DFT results

With r2SCAN, we obtain for a 2D sheet of SnZnS2 a lattice constant a of 3.828 Å, a mean distance to the nearest neighbour of 2.423 Å and a height between the outermost atoms of 4.787 Å.
Calculations on Pd2Ni2SiGe3 (Pm) with PET-OMat-S (machine-learned potential) (remark: without LO-TO splitting) yield a highest zone-center phonon of 375 cm-1.
With LAK, we obtain for SrMg2Bi2 (P-3m1, No. 164) a volume of 33.5 Å³/atom.
Calculations on NaGe2 (P-3m1, No. 164) with WC yield a formation energy of -0.05 eV/atom.
Calculations on a 2D sheet of MgO with PBEsol (remark: without LO-TO splitting) yield a highest zone-center phonon of 551 cm-1.
With vdW-DF2, we obtain for ZrTaNb4N6 (C2/m, No. 12) (remark: doubtful: it includes the strain energy of another functional's geometry) a formation energy of -1.17 eV/atom.
With PBE, we obtain for Li2TaAsO6 (R-3) (on the lattice of Li2TaNbO6) a calculated band gap of 1.99 eV.
Calculations on CaHF (F-43m) with GW (G0W0@PBE) yield a calculated band gap of 7.99 eV.
With r2SCAN, we obtain for Ga2BiSe4 (P4/nnc, No. 126) a hole mass (harmonic mean over directions) of 0.819 m_e.
With PBE, we obtain for ScInGa2O6 (R3, No. 146) an elastic constant C33 of 267.2 GPa, an elastic constant C44 of 68.55 GPa, a Poisson's ratio (Hill average) of 0.319, a longitudinal speed of sound in a polycrystal of 6.886 km/s, a transverse speed of sound in a polycrystal of 3.552 km/s and an elastic Debye temperature of 527.2 K.
With PBE, we obtain for GdBiV2O8 (I-4m2) a magnetic moment of 0.58 μB/atom.
Calculations on PdNiB (Pmn2_1, No. 31) with WC yield a volume of 11.1 Å³/atom.